Computed values

formula	system	functional	remark	result
polar orthorhombic (Pca21) HfO2 with Nd on 6.25% of the cation sites and compensating vacancies on 1.56% of the O sites	(001) film at +2% biaxial strain, one quasi-random Hf30Nd2O63 cell	r²SCAN+rVV10	not checked against measurements	average low-frequency dielectric constant at constant strain 24.0; static relative permittivity ε$_r$ along the film normal at constant strain 24.8; mean optical dielectric constant 4.68; static dielectric constant along the long a axis at fixed strain 20.6; ε$_{22}$^S (static) 26.6; static dielectric constant along the polar c axis at fixed strain 24.8
Hf$_{0.5}$Zr$_{0.5}$O$_2$ in the tetragonal P42/nmc phase with 9.38% titanium substitution on the cation sublattice	stress-free, one quasi-random Zr15Hf14Ti3O64 cell	LDA	the same calculation in r2SCAN+rVV10 missed its lab check	average low-frequency dielectric constant at constant strain 46.6; smallest eigenvalue of the static ε$_r$ tensor at zero strain change 19.6; intermediate principal static κ at fixed strain 55.4; greatest principal value of the static relative permittivity tensor at zero strain change 64.7
polar orthorhombic (Pca21) Hf0.5Zr0.5O2 with Y on 3.12% of the cation sites and Ta on 3.12% of the cation sites	stress-free, one quasi-random Hf15Zr15YTaO64 cell	r²SCAN+rVV10	-	average low-frequency dielectric constant at constant strain 23.1; static dielectric constant along the long a axis at fixed strain 20.3; ε$_{22}$^S (static) 25.1; static dielectric constant along the polar c axis at fixed strain 24.1
polar orthorhombic (Pca21) ZrO$_2$	(001) film at -3% biaxial strain	r²SCAN+rVV10	not checked against measurements	average low-frequency dielectric constant at constant strain 22.8; static relative permittivity ε$_r$ along the film normal at constant strain 25.7; mean optical dielectric constant 5.08; static dielectric constant along the long a axis at fixed strain 19.6; ε$_{22}$^S (static) 23.3; static dielectric constant along the polar c axis at fixed strain 25.7